{"formula": "the reaction (EtCp)* + O* → cyclo[C(CHCH3)CHCHCHCH]* + OH* on Mo(110)", "xc": "harmonic transition-state theory on RPBE//rev-vdW-DF2", "log10 of the forward rate coefficient in s⁻¹ per surface site at 200 °C, for unit coverages of the reactants": -0.8, "log10 of the forward rate coefficient in s⁻¹ per surface site at 300 °C, for unit coverages of the reactants": 1.5, "log10 of the forward rate coefficient in s⁻¹ per surface site at 400 °C, for unit coverages of the reactants": 3.2, "log₁₀(k_−1/s⁻¹), reverse step, per site with θ = 1 for each reacting adsorbate, T = 300 °C": 9.0}
{"formula": "surface reaction CH₂CHCCH₂O(ads) + O(ads) → CHCHCCH₂O(ads) + OH(ads) on Ru(101̄1)", "xc": "harmonic transition-state theory on optB88-vdW//rev-vdW-DF2", "remark": "the same calculation in rev-vdW-DF2 missed its lab check on barriers", "log10 of the forward rate coefficient in s⁻¹ per surface site at 200 °C, for unit coverages of the reactants": 0.8, "log10 of the forward rate coefficient in s⁻¹ per surface site at 300 °C, for unit coverages of the reactants": 3.0, "log10 of the forward rate coefficient in s⁻¹ per surface site at 400 °C, for unit coverages of the reactants": 4.6, "log₁₀(k_−1/s⁻¹), reverse step, per site with θ = 1 for each reacting adsorbate, T = 300 °C": 5.5}